{"compound": "bare MgO(100)", "system": "surface Mg atom (bonded to 5 O, and to S of the adsorbate; 0.1 Å above the adsorbate-free surface's top heavy atom) beside reacted H2S (split into SH (on Mg) and H (on O)), coverage 0.71 per nm²", "method": "r²SCAN on r²SCAN+rVV10 geometries", "remark": "other products may be lower", "Mg Bader charge (ground state) [e]": 1.67, "Mg Bader charge (core-hole state, incl. hole charge) [e]": 2.22}